Simulation summary

ordered ThTe0.5Se0.5 (R-3m, #166) by r2SCAN+rVV10 => calculated density 9.73 g/cm³, energy of cohesion 5.94 eV/atom, DOS(E_F) 0.75 per eV per atom
Bi2OF4 (Cmcm, #63) by r2SCAN meta-GGA => mean atomic volume 15 Å³ per atom